Computed values

crystal	system	method	remark	quadrupole coupling C_Q of ¹⁷O [MHz]	field-gradient asymmetry η
low-density a-InGaZnO4 model with ρ = 5.24 g·cm⁻³	O atom (bonded to 1 In and 2 Ga; 3.09 Å from the defect) at interstitial H (charge +1; as a hydroxyl; nearest metals In at 2.6 Å, Zn at 2.7 Å, Zn at 2.7 Å, Zn at 2.7 Å and Ga at 3.3 Å)	DFT (r2SCAN)	such values missed their lab check; a learned potential made the glass	5.39	0.39